[DLPNO-CCSD(T)/CBS//B3LYP-D4 plus ωB97M-V/SMD solvation] forward reaction of the aqueous equilibrium CH₃C(O)OOH + [Si(OH)₃(SiH₂BH₃)]⁻ ⇌ CH₃COOH + [Si(OH)₃(OSiH₂BH₃)]⁻, 1 molar in pure water, molecules treated as undissociated, explicit solvent omitted (remark: checked against only a few measurements): Δ_rG(25 °C) = -556.3 kJ/mol
[PBE0-D3(BJ)/SMD//B3LYP-D4] reaction HF + Si(GeH₃)₃(OSiH₃) → SiF(GeH₃)₂(OSiH₃) + GeH₄ in aqueous solution, 1 molar in pure water, molecules treated as undissociated, explicit solvent omitted (remark: checked against only a few measurements; the continuum hydrates HF too weakly): Δ_rG(25 °C) = -98.7 kJ/mol